We ran DFT (r2SCAN) on a C_O-W_Hf pair in HfO₄Zr (Pc) (polar orthorhombic phase, Hf and Zr in alternate (001) planes, charge -2, at a 4-fold site of O, C1 symmetry, atom: the defect's C, with 1 W, 2 Zr, 1 Hf and 4 O as neighbours) and found that its maximum eigenvalue of the atom's 3×3 on-site Hessian block (all other atoms frozen) is 35.5 eV/Å², its intermediate principal value of the onsite force-constant tensor Φii (all other atoms clamped) is 17.4 eV/Å² and its on-site IFC (softest axis, other atoms fixed) is 14.2 eV/Å².
When an Al_C-N_C pair in diamond (C) (charge -2, Cs symmetry, atom: the defect's N, with 2 C and 1 Al as neighbours) is calculated with DFT (r2SCAN), the maximum eigenvalue of the atom's 3×3 on-site Hessian block (all other atoms frozen) is 71.3 eV/Å², the intermediate principal value of the onsite force-constant tensor Φii (all other atoms clamped) is 60.7 eV/Å² and the on-site IFC (softest axis, other atoms fixed) is 16.7 eV/Å².
We ran DFT (r2SCAN) on Li on Zr's site in monoclinic ZrO2 (P21/c) (charge -1, C1 symmetry, atom: the defect's O, with 1 O, 2 Zr and 1 Li as neighbours) and found that its maximum eigenvalue of the atom's 3×3 on-site Hessian block (all other atoms frozen) is 24.4 eV/Å², its intermediate principal value of the onsite force-constant tensor Φii (all other atoms clamped) is 14.4 eV/Å² and its on-site IFC (softest axis, other atoms fixed) is 4.17 eV/Å².
We ran DFT (r2SCAN) on F on O's site next to interstitial H in MgO (Fm-3m) (charge 0, C3v symmetry, atom: the defect's F, with 1 H and 3 Mg as neighbours) and found that its maximum eigenvalue of the atom's 3×3 on-site Hessian block (all other atoms frozen) is 13.2 eV/Å², its intermediate principal value of the onsite force-constant tensor Φii (all other atoms clamped) is 13.1 eV/Å² and its on-site IFC (softest axis, other atoms fixed) is 13.0 eV/Å².
We ran DFT (r2SCAN) on a C_B-C_N pair in h-BN (at the measured lattice, charge 0, C2v symmetry, atom: the other of the defect's two C, with 1 C and 2 B as neighbours) and found that its maximum eigenvalue of the atom's 3×3 on-site Hessian block (all other atoms frozen) is 66.9 eV/Å², its intermediate principal value of the onsite force-constant tensor Φii (all other atoms clamped) is 57.6 eV/Å² and its on-site IFC (softest axis, other atoms fixed) is 9.57 eV/Å².
When a Mg_Si-P_Si pair in 4H-CSi (4H polytype, charge -1, C1 symmetry, atom: the defect's P, with 4 C as neighbours) is calculated with DFT (r2SCAN), the maximum eigenvalue of the atom's 3×3 on-site Hessian block (all other atoms frozen) is 36.1 eV/Å², the intermediate principal value of the onsite force-constant tensor Φii (all other atoms clamped) is 28.8 eV/Å² and the on-site IFC (softest axis, other atoms fixed) is 28.2 eV/Å².
When a Hf_Y-Si_Y pair in cubic O₃Y₂ (Ia3̄) (charge -2, C1 symmetry, atom: the defect's Si, with 2 O and 1 Y as neighbours) is calculated with DFT (r2SCAN), the maximum eigenvalue of the atom's 3×3 on-site Hessian block (all other atoms frozen) is 18.3 eV/Å², the intermediate principal value of the onsite force-constant tensor Φii (all other atoms clamped) is 14.1 eV/Å² and the on-site IFC (softest axis, other atoms fixed) is 5.07 eV/Å².
When C on As's site next to Te on As's site in zinc-blende AlAs (F-43m) (charge 0, Cs symmetry, atom: the defect's C, with 4 Al as neighbours) is calculated with DFT (r2SCAN) (remark: further local modes may be missing), the maximum eigenvalue of the atom's 3×3 on-site Hessian block (all other atoms frozen) is 15.6 eV/Å², the intermediate principal value of the onsite force-constant tensor Φii (all other atoms clamped) is 14.1 eV/Å² and the on-site IFC (softest axis, other atoms fixed) is 13.8 eV/Å².
We ran DFT (r2SCAN) on a V_Be-Hᵢ pair in wurtzite BeO (P6₃mc) (charge -1, Cs symmetry, atom: the defect's H, with 1 O as neighbours) and found that its maximum eigenvalue of the atom's 3×3 on-site Hessian block (all other atoms frozen) is 36.5 eV/Å², its intermediate principal value of the onsite force-constant tensor Φii (all other atoms clamped) is 3.69 eV/Å², its on-site IFC (softest axis, other atoms fixed) is 3.46 eV/Å² and its harmonic zero-point energy difference (H minus D) is 90 meV.
When Ca on Al's site next to Si on Al's site in wurtzite AlN (P63mc) (charge +1, C1 symmetry, atom: the defect's Si, with 4 N as neighbours) is calculated with DFT (r2SCAN), the maximum eigenvalue of the atom's 3×3 on-site Hessian block (all other atoms frozen) is 37.0 eV/Å², the intermediate principal value of the onsite force-constant tensor Φii (all other atoms clamped) is 30.3 eV/Å² and the on-site IFC (softest axis, other atoms fixed) is 28.6 eV/Å².
We ran DFT (r2SCAN) on a C_S-V_S pair in 2H-MoS₂ (2H polytype, at the measured lattice, charge -1, Cs but nearly C3v symmetry, atom: the defect's C, with 3 Mo as neighbours) and found that its maximum eigenvalue of the atom's 3×3 on-site Hessian block (all other atoms frozen) is 22.2 eV/Å², its intermediate principal value of the onsite force-constant tensor Φii (all other atoms clamped) is 21.4 eV/Å² and its on-site IFC (softest axis, other atoms fixed) is 10.1 eV/Å².